Computed values

crystal & symmetry & case & theory & remark & result \\
\hline
Zn₃Zr₂Nb & P4/mmm, #123 & - & r²SCAN & - & atomic volume 17.5 Å^3/atom \\
HgNaKF₆ & P312, #149 & - & HSE06 & - & atomic volume 18.4 Å^3/atom \\
BiLaO₄ & C2/c, #15 & - & MACE-MPA-0+D3(BJ) (machine-learned potential) & - & ΔEf -2.24 eV/atom \\
SnPtY & P6₃mc, #186 & - & LDA & - & DOS near EF (about ±0.2 eV) 0.605 states/eV per atom \\
Sn₂Pd & Fm-3m, #225 & - & HSE06 & - & bulk modulus 87 GPa \\
chalcopyrite BeGeN₂ & - & +1.6% equibiaxial strain in (001) & PBEsol & - & strain-induced change in total energy 4.668 meV per atom; mean in-plane stress (negative in compression) 5.199 GPa \\
W₅NbTa₂ & Pmm2, #25 & - & HSE06 & - & DOS near EF (about ±0.2 eV) 0.611 states/eV per atom \\
Ba2Te2SeS & P1 & -1.2% biaxial strain in the (001) plane & MS0 & - & calculated band gap 0.32 eV \\
AlInSb₂ & Pmn2₁, #31 & - & PBEsol & - & calculated band gap 0.45 eV \\
RuSbAs & P21/c & - & PBEsol & - & bulk modulus 132 GPa \\
B3N2Sb & P-4m2 & - & LDA & - & ΔEf -0.26 eV/atom \\
Be₂CdS₂Se & Imm2, #44 & [100] axis strained uniaxially by +0.8% & DD-r²SCANH & - & calculated band gap 3.29 eV \\
Ag₄ZnCa & F-43m, #216 & - & MACE-MPA-0 (machine-learned potential) & - & bulk modulus 59 GPa \\
RuPdGe & P6₃/mmc, #194 & - & r²SCAN & - & DOS near EF (about ±0.2 eV) 0.728 states/eV per atom; polarization-averaged intraband plasma energy 4.112 eV; c-axis Drude plasma frequency 4.371 eV; directionally averaged resistivity–mean free path product 11.43 10⁻¹⁶ Ω m²; in-plane ρλ product 14.01 10⁻¹⁶ Ω m²; ρλ along the c-axis 8.349 10⁻¹⁶ Ω m² \\
CoI₃ & R-3, #148 & - & HSE06 & - & calculated minimum vertical band gap 1.756 eV \\
CoMoNbTi & F-43m, #216 & - & r²SCAN & doubtful & mean magnitude of the group velocity on the Fermi surface 3.623 10⁵ m/s \\